LAK + Boltzmann transport gives H-adsorbed CuAl$_2$(001) (θ phase, Al-terminated, one adatom per supercell) (144 Å² surface cell) (remark: the same calculation in r2SCAN missed its lab check on pure metals) a fraction of drift momentum lost in surface scattering, 1 - p (0 if specular) of 0.221, a (ρ$_{film}$ − ρ$_0$)·t/2 for a thick film with two identical surfaces of 4.48 μΩ cm nm, a defect cross-section for diffuse scattering of 6.0 Å² and a rise in ρd above the clean-surface value, normalised to one defect per nm² of 1.22 μΩ cm nm.
PBEsol + Boltzmann transport gives the Al-terminated (100) surface of CsCl-type NiAl with one Ru adatom per supercell (131 Å² surface cell) (remark: the same calculation in r2SCAN missed its lab check on pure metals) a fraction of drift momentum lost in surface scattering, 1 - p (0 if specular) of 0.273, a (ρ$_{film}$ − ρ$_0$)·t/2 for a thick film with two identical surfaces of 3.12 μΩ cm nm, a defect cross-section for diffuse scattering of 32.7 Å² and a rise in ρd above the clean-surface value, normalised to one defect per nm² of 3.75 μΩ cm nm.
PBEsol + Boltzmann transport gives ideal flat Si-terminated RhSi(001) surface in the MnP-type phase, free of adsorbates (cut with its top layer 0.73 Å above the next (Si) layer, primitive surface cell) (remark: the same calculation in r2SCAN missed its lab check on pure metals) a fraction of drift momentum lost in surface scattering, 1 - p (0 if specular) of 0.336, a (ρ$_{film}$ − ρ$_0$)·t/2 for a thick film with two identical surfaces, averaged over current directions of 45.43 μΩ cm nm, a thickness-normalized surface resistivity contribution, Δρ·t per surface, thick film, [010] current direction of 3.56 μΩ cm nm, a thickness-normalized surface resistivity contribution, Δρ·t per surface, thick film, [100] current direction of 87.29 μΩ cm nm, a surface diffuseness 1 − p of the unrelaxed structure (0 = fully specular) of 0.365 and a resistivity increase due to surface scattering times film thickness, per surface, for thick films with specularity set to zero of 135.01 μΩ cm nm.
PBEsol + Boltzmann transport gives bcc W(110) with 4.4 Cl atoms per nm², deposited at random and annealed (mean of 2 samples, 114 Å² surface cell) (remark: the same calculation in r2SCAN missed its lab check) a fraction of drift momentum lost in surface scattering, 1 - p (0 if specular) of 0.466, a (ρ$_{film}$ − ρ$_0$)·t/2 for a thick film with two identical surfaces, averaged over current directions of 6.26 μΩ cm nm, a thickness-normalized surface resistivity contribution, Δρ·t per surface, thick film, [001] current direction of 6.76 μΩ cm nm and a thickness-normalized surface resistivity contribution, Δρ·t per surface, thick film, [1-10] current direction of 5.76 μΩ cm nm.
LAK + Boltzmann transport gives silicon-terminated CoSi$_2$(111) (C1, CaF2 prototype) carrying one chemisorbed or physisorbed Cl atom per cell (cut with its top layer 0.77 Å above the next (Co) layer, 147 Å² surface cell) (remark: the same calculation in r2SCAN missed its lab check on pure metals) a fraction of drift momentum lost in surface scattering, 1 - p (0 if specular) of 0.486, a (ρ$_{film}$ − ρ$_0$)·t/2 for a thick film with two identical surfaces of 9.26 μΩ cm nm, a defect cross-section for diffuse scattering of 27.6 Å² and a rise in ρd above the clean-surface value, normalised to one defect per nm² of 5.27 μΩ cm nm.
LAK + Boltzmann transport predicts that C54 TiSi2(001) under a thin melt-quenched SiC layer (layer of 45 atoms per nm², mean of 2 samples, 157 Å² surface cell, with a the shortest axis and c the longest) (remark: the same calculation in r2SCAN missed its lab check on pure metals; a learned potential made the layer; the bare face reconstructs in this cell) has a fraction of drift momentum lost in surface scattering, 1 - p (0 if specular) of 0.795, a (ρ$_{film}$ − ρ$_0$)·t/2 for a thick film with two identical surfaces, averaged over current directions of 13.02 μΩ cm nm, a thickness-normalized surface resistivity contribution, Δρ·t per surface, thick film, [100] current direction of 14.36 μΩ cm nm and a thickness-normalized surface resistivity contribution, Δρ·t per surface, thick film, [010] current direction of 11.66 μΩ cm nm.
PBEsol + Boltzmann transport predicts that C54 TiSi2(001) under a thin melt-quenched SiOCH layer (layer of 53 atoms per nm², mean of 2 samples, 157 Å² surface cell, with a the shortest axis and c the longest) (remark: the same calculation in r2SCAN missed its lab check on pure metals; a learned potential made the layer; the bare face reconstructs in this cell) has a fraction of drift momentum lost in surface scattering, 1 - p (0 if specular) of 0.792, a (ρ$_{film}$ − ρ$_0$)·t/2 for a thick film with two identical surfaces, averaged over current directions of 13.07 μΩ cm nm, a thickness-normalized surface resistivity contribution, Δρ·t per surface, thick film, [100] current direction of 14.42 μΩ cm nm and a thickness-normalized surface resistivity contribution, Δρ·t per surface, thick film, [010] current direction of 11.70 μΩ cm nm.
PBEsol + Boltzmann transport predicts that body-centred cubic tungsten (110) substrate with a thin melt-quenched Al$_2$O$_3$ coating (layer of 48 atoms per nm², mean of 2 samples, 114 Å² surface cell) (remark: the same calculation in r2SCAN missed its lab check; a learned potential made the layer) has a fraction of drift momentum lost in surface scattering, 1 - p (0 if specular) of 0.553, a (ρ$_{film}$ − ρ$_0$)·t/2 for a thick film with two identical surfaces, averaged over current directions of 7.43 μΩ cm nm, a thickness-normalized surface resistivity contribution, Δρ·t per surface, thick film, [001] current direction of 8.32 μΩ cm nm and a thickness-normalized surface resistivity contribution, Δρ·t per surface, thick film, [1-10] current direction of 6.53 μΩ cm nm.
r²SCAN + Boltzmann transport gives Al-terminated D022 Al3V(001) with a flat, clean surface (primitive surface cell) (remark: this method missed its lab check on pure metals) a fraction of drift momentum lost in surface scattering, 1 - p (0 if specular) of 0.008, a (ρ$_{film}$ − ρ$_0$)·t/2 for a thick film with two identical surfaces of 1.75 μΩ cm nm, a surface diffuseness 1 − p of the unrelaxed structure (0 = fully specular) of 0.007 and a resistivity increase due to surface scattering times film thickness, per surface, for thick films with specularity set to zero of 210.23 μΩ cm nm.
r²SCAN + Boltzmann transport gives fcc-Ir(111) + 1 H adatom/cell (102 Å² surface cell) (remark: this method missed its lab check) a fraction of drift momentum lost in surface scattering, 1 - p (0 if specular) of 0.611, a (ρ$_{film}$ − ρ$_0$)·t/2 for a thick film with two identical surfaces of 3.58 μΩ cm nm, a defect cross-section for diffuse scattering of 10.7 Å² and a rise in ρd above the clean-surface value, normalised to one defect per nm² of 0.63 μΩ cm nm.
LAK + Boltzmann transport gives body-centred cubic molybdenum (211) substrate with a thin melt-quenched Al$_2$O$_3$ coating (layer of 51 atoms per nm², mean of 2 samples, 146 Å² surface cell) (remark: the same calculation in r2SCAN missed its lab check; a learned potential made the layer) a fraction of drift momentum lost in surface scattering, 1 - p (0 if specular) of 0.726, a (ρ$_{film}$ − ρ$_0$)·t/2 for a thick film with two identical surfaces, averaged over current directions of 8.61 μΩ cm nm, a thickness-normalized surface resistivity contribution, Δρ·t per surface, thick film, [1-1-1] current direction of 7.77 μΩ cm nm and a thickness-normalized surface resistivity contribution, Δρ·t per surface, thick film, [01-1] current direction of 9.44 μΩ cm nm.
r²SCAN + Boltzmann transport predicts that annealed hcp Ru(10-11) surface with 7.6 randomly deposited O atoms per nm² (mean of 2 samples, cut with its top layer 0.34 Å above the next, 105 Å² surface cell) (remark: this method missed its lab check) has a fraction of drift momentum lost in surface scattering, 1 - p (0 if specular) of 0.880, a (ρ$_{film}$ − ρ$_0$)·t/2 for a thick film with two identical surfaces, averaged over current directions of 7.93 μΩ cm nm, a thickness-normalized surface resistivity contribution, Δρ·t per surface, thick film, [1-210] current direction of 8.03 μΩ cm nm and a thickness-normalized surface resistivity contribution, Δρ·t per surface, thick film, [10-1-2] current direction of 7.83 μΩ cm nm.
LAK + Boltzmann transport predicts that fcc Rh(100) with a thin melt-quenched Si$_3$N$_4$ overlayer (layer of 48 atoms per nm², mean of 2 samples, 116 Å² surface cell) (remark: the same calculation in r2SCAN missed its lab check; a learned potential made the layer) has a fraction of drift momentum lost in surface scattering, 1 - p (0 if specular) of 0.871 and a (ρ$_{film}$ − ρ$_0$)·t/2 for a thick film with two identical surfaces of 5.75 μΩ cm nm.
LAK + Boltzmann transport gives Ti-adsorbed RuAl(110) surface in the CsCl structure, 1 Ti atom per cell (101 Å² surface cell) (remark: the same calculation in r2SCAN missed its lab check on pure metals) a fraction of drift momentum lost in surface scattering, 1 - p (0 if specular) of 0.599, a (ρ$_{film}$ − ρ$_0$)·t/2 for a thick film with two identical surfaces, averaged over current directions of 6.56 μΩ cm nm, a thickness-normalized surface resistivity contribution, Δρ·t per surface, thick film, [001] current direction of 2.17 μΩ cm nm, a thickness-normalized surface resistivity contribution, Δρ·t per surface, thick film, [1-10] current direction of 10.97 μΩ cm nm, a defect cross-section for diffuse scattering of 19.2 Å² and a rise in ρd above the clean-surface value, normalised to one defect per nm² of 2.11 μΩ cm nm.
PBEsol + Boltzmann transport gives P21/m AuAl(010) roughened by 0.5 monolayer of its own atoms on random lattice sites (mean of 2 samples, 160 Å² surface cell, cell with β = 92°) (remark: the same calculation in r2SCAN missed its lab check on pure metals; a wider cell would probably scatter more) a fraction of drift momentum lost in surface scattering, 1 - p (0 if specular) of 0.719, a (ρ$_{film}$ − ρ$_0$)·t/2 for a thick film with two identical surfaces, averaged over current directions of 14.44 μΩ cm nm, a thickness-normalized surface resistivity contribution, Δρ·t per surface, thick film, [100] current direction of 18.27 μΩ cm nm and an added resistivity times thickness per surface of a thick film (current perpendicular to [100]) of 10.58 μΩ cm nm.
PBEsol + Boltzmann transport gives fcc Ir(111) under a thin melt-quenched IrO2 layer (layer of 41 atoms per nm², mean of 2 samples, 102 Å² surface cell) (remark: the same calculation in r2SCAN missed its lab check; a learned potential made the layer) a fraction of drift momentum lost in surface scattering, 1 - p (0 if specular) of 0.831 and a (ρ$_{film}$ − ρ$_0$)·t/2 for a thick film with two identical surfaces of 4.88 μΩ cm nm.